cobalt palladium boride (CoPdB2) (space group P21/c, #14) by PBEsol -> d_min(B–first shell) 1.726 Å, longest B–neighbour distance in the first coordination sphere 1.827 Å